Computed values

Within r2SCAN with HSE06 band edges, a Pb atom occupying a Zr lattice site (PbZr) in ordered Hf₀.₅Zr₀.₅O₂ (Cmmm, no. 65) (remark: spin-orbit coupling matters here, and is left out; the host's gap may be too narrow) is found to have an ε(0/2-) − Ev of 2.90 eV and an Ec − ε(0/2-) of 2.40 eV.

Interstitial C (Cᵢ) in monoclinic hafnium dioxide (P2₁/c, no. 14) (spin magnetic moments of 1 and 0 μB in charge states +3 and +2, respectively, metastable in charge state +2) was studied in HISS (remark: one charge is never the lowest (negative U); this method missed its lab check), where its ε(3+/2+) − Ev equals 3.01 eV and its Ec − ε(3+/2+) equals 3.57 eV.

A Sc atom occupying a Zr lattice site (ScZr) in t-zirconium oxide was studied in DD-RSH-CAM (remark: less sure for a partly filled d or f shell; this method missed its lab check), where its ε(+/-) − Ev equals 2.16 eV and its Ec − ε(+/-) equals 4.50 eV.

A P atom occupying an O lattice site (PO) in sapphire (aluminium oxide) (μ_tot(q = +7) = 0 μB, μ_tot(q = +6) = 1 μB) was studied in HSE (remark: it has rearranged away from the named sites; one charge is never the lowest (negative U); the same atoms are lower as another defect; an unsure charge correction), where its ε(7+/6+) − Ev equals 3.39 eV and its Ec − ε(7+/6+) equals 4.73 eV.

Interstitial F in zinc-blende SiGe (F-43m) (an ordered alloy, net spin 0 μB at charge +1 and 1 μB at charge 0) was studied in DD-r2SCAN (remark: the same atoms are lower as another defect; one charge is never the lowest (negative U)), where its ε(+/0) − Ev equals 0.78 eV and its Ec − ε(+/0) equals 0.32 eV.

S on Si's site next to a vacancy of Si in diamond cubic Si (Fd-3m) (net spin 1 μB at charge +1 and 0 μB at charge 0) was studied in HSE (remark: the spin is unsure), where its ε(+/0) − Ev equals 0.57 eV and its Ec − ε(+/0) equals 0.57 eV.

Within HSE, interstitial Si (Siᵢ) in 4H-carborundum (μ_tot(q = -1) = 1 μB, μ_tot(q = -2) = 0 μB) (remark: one charge is never the lowest (negative U)) is found to have an ε(-/2-) − Ev of 2.88 eV and an Ec − ε(-/2-) of 0.26 eV.

Interstitial Cu (Cuᵢ) in indium monophosphide (InP) was studied in r2SCAN+rVV10 with HSE06 band edges + a hydrogenic model with r2SCAN's band mass (remark: a lower state may be missing; less sure for a partly filled d or f shell), where its ε(+/0) − Ev equals 1.41 eV and its Ec − ε(+/0) equals 0.01 eV.

Interstitial Fe (Feᵢ) in ordered In₀.₁₂₅Al₀.₈₇₅N (Cm, no. 8) (alloy with ordered site occupancies) was studied in r2SCAN with HSE06 band edges (remark: a lower state may be missing; less sure for a partly filled d or f shell; an unsure finite-size correction; the host's gap may be too narrow), where its ε(3+/2+) − Ev equals 0.74 eV and its Ec − ε(3+/2+) equals 3.79 eV.

Within HSE, Si interstitial within a freestanding 2H-WSe₂ monolayer (remark: the carrier is lower when delocalised; the same atoms are lower as another defect; such values missed their lab check) is found to have an ε(0/-) − Ev of 2.42 eV, an Ec − ε(0/-) of -0.34 eV and an absolute (0/-1) transition level (vacuum level = 0) of -3.06 eV.

A Sb atom occupying a Ge lattice site (SbGe) in α-germanium(II) telluride (R3m, no. 160) was studied in HSE06 + a hydrogenic model with r2SCAN's band mass (remark: spin-orbit coupling matters here, and is left out; this method missed its lab check), where its ε(+/0) − Ev equals 0.73 eV and its Ec − ε(+/0) equals 0.00 eV.

Within HSE, oxygen interstitial in melt-quenched amorphous InGaZnO₄ (3 K/ps) (average over sites) (remark: a learned potential made the glass; not checked against measurements, and a related check on crystals missed) is found to have an ε(0/2-) − Ev of 1.66 eV.

In on B's site beside an adatom of H in free-standing monolayer h-BN was studied in r2SCAN+rVV10 (remark: such values missed their lab check), where its ε(+/0) − Ev equals -0.51 eV, its absolute (+1/0) transition level (vacuum level = 0) equals -6.55 eV, its ε(0/-) − Ev equals 2.45 eV and its absolute (0/-1) transition level (vacuum level = 0) equals -3.59 eV.

Interstitial Ru (Ruᵢ) in gallium(III) antimonide (GaSb) was studied in r2SCAN+rVV10 with HSE06 band edges (remark: an unsure finite-size correction; a lower state may be missing; spin-orbit coupling matters here, and is left out; less sure for a partly filled d or f shell; the guest may have taken a host atom's site), where its ε(+/0) − Ev equals 0.23 eV and its Ec − ε(+/0) equals 0.65 eV.

Ba on Si's site in alpha-quartz SiO2 (P3221) was studied in DD-RSH-CAM (remark: the host's gap may be too wide), where its ε(+/-) − Ev equals 4.78 eV and its Ec − ε(+/-) equals 6.14 eV.

Within HSE, a vacancy of N next to a vacancy of Si in β-Si3N4 (P63/m) (in its lowest form at each charge) (remark: not checked against measurements) is found to have an ε(0/-) − Ev of 1.25 eV, a pressure dependence of the (0/-1) level above EV, d(ET − EV)/dP of -86 meV/GPa and a d(EC − ET)/dp, 0/-1 level of 100 meV/GPa.

C_Se in free-standing monolayer 1T-SnSe₂ was studied in r2SCAN+rVV10 + spin-orbit coupling (remark: depends on the cell's size; the same atoms are lower as another defect; such values missed their lab check), where its ε(0/-) − Ev equals 1.13 eV, its Ec − ε(0/-) equals -0.05 eV and its absolute (0/-1) transition level (vacuum level = 0) equals -5.17 eV.

Within r2SCAN+rVV10 with HSE06 band edges + a hydrogenic model with r2SCAN's band mass, interstitial P in rhombohedral Sb2Te3 (R-3m) (remark: an unsure finite-size correction; a lower state may be missing; spin-orbit coupling matters here, and is left out; this method missed its lab check) is found to have an ε(0/-) − Ev of 0.00 eV and an Ec − ε(0/-) of 0.43 eV.

An Au atom occupying a Mg lattice site (AuMg) in magnesium monoxide (MgO) (minimum-energy configuration at every charge state) was studied in DD-r2SCAN (remark: not checked against measurements), where its ε(0/-) − Ev equals 4.62 eV, its pressure dependence of the (0/-1) level above EV, d(ET − EV)/dP equals 28 meV/GPa and its d(EC − ET)/dp, 0/-1 level equals 37 meV/GPa.

Interstitial Fe (Feᵢ) in cubic diamond (carbon) was studied in HSE (remark: a lower state may be missing; less sure for a partly filled d or f shell; a charge may not be stable; the host's gap may be too narrow; this method missed its lab check), where its ε(2+/+) − Ev equals 0.01 eV and its Ec − ε(2+/+) equals 5.28 eV.

Within rev-vdW-DF2, W_ad on free-standing ML 2H-MoS₂ (remark: the same atoms are lower as another defect; such values missed their lab check) is found to have an ε(2+/+) − Ev of -0.44 eV, an Ec − ε(2+/+) of 2.16 eV, an absolute (+2/+1) transition level (vacuum level = 0) of -6.60 eV, an ε(+/0) − Ev of 0.48 eV, an Ec − ε(+/0) of 1.25 eV and an absolute (+1/0) transition level (vacuum level = 0) of -5.68 eV.

Within HSE, a Pt atom occupying a Ti lattice site (PtTi) in anatase titanium(IV) oxide (I4₁/amd, no. 141) (remark: spin-orbit coupling matters here, and is left out; less sure for a partly filled d or f shell; the host's gap is unsure) is found to have an ε(0/2-) − Ev of 3.34 eV and an Ec − ε(0/2-) of 0.34 eV.

Within HSE, C on O's site in B-Ta2O5 (C2/c) (on the 8f site with 2 Ta neighbours at a mean 1.92 Å) (remark: the host's gap is unsure) is found to have an ε(4+/2+) − Ev of 3.18 eV and an Ec − ε(4+/2+) of 1.58 eV.

Within HSE, W-site Hf in free-standing 2H-WS₂ single layer (remark: depends on the cell's size; such values missed their lab check) is found to have an ε(+/0) − Ev of -0.09 eV, an Ec − ε(+/0) of 2.45 eV and an absolute (+1/0) transition level (vacuum level = 0) of -6.20 eV.